Ta3W13 in Amm2, -2% uniaxial strain along [010] by EAM (force field) -> energy relative to the unstrained cell 7.396 meV/atom, uniaxial stress, positive in tension -7.276 GPa
rock-salt YN in Fm-3m, +0.8% biaxial strain in the (110) plane by MACE-MPA-0+D3(BJ) (machine-learned potential) -> energy relative to the unstrained cell 2.153 meV/atom, mean in-plane stress, positive in tension 2.933 GPa
ordered Hg0.25Zn0.75S0.25Se0.75 in Cm, biaxial ε∥ = -1.2%, (001) plane by PET-OMat-S (machine-learned potential) -> energy relative to the unstrained cell 1.767 meV/atom, mean in-plane stress, positive in tension -0.978 GPa
15R-silicon carbide in R3m, under +2.25% shear between [11-20] and [1-100] by Tersoff (force field) -> energy relative to the unstrained cell 3.404 meV/atom, shear stress 4.801 GPa
InGa6As5Bi2 in Imm2, (001)-plane biaxial strain: +2.25%, cell clamped out of plane by PET-MAD-S 1.6 (machine-learned potential) -> energy relative to the unstrained cell 9.758 meV/atom, mean in-plane stress, positive in tension 2.555 GPa
RuCu3Al6 in P3m1, under +3.6% shear between [1-100] and [0001] by PET-MAD-S 1.6 (machine-learned potential) -> energy relative to the unstrained cell 4.309 meV/atom, shear stress 2.517 GPa
BaSiP2O8 in C2/m, biaxial ε∥ = -2.4%, (001) plane by MACE-MPA-0 (machine-learned potential) -> energy relative to the unstrained cell 12.28 meV/atom, mean in-plane stress, positive in tension -6.505 GPa
PtNi4Al5 in P4/m, (001)-plane biaxial strain: -3%, cell clamped out of plane by SevenNet-l3i5 (machine-learned potential) -> energy relative to the unstrained cell 24.94 meV/atom, mean in-plane stress, positive in tension -11.32 GPa